Calculated properties

amorphous oxide of Ga and Zn in the atomic ratio 1:1, O atom (bonded to 1 Ga and 2 Zn at 1.88 to 1.96 Å), quenched structure 4, no defects
functional: r²SCAN with semicore states
remark: such values missed their lab check; a learned potential made the glass
quadrupole coupling C_Q of ¹⁷O: 4.57 MHz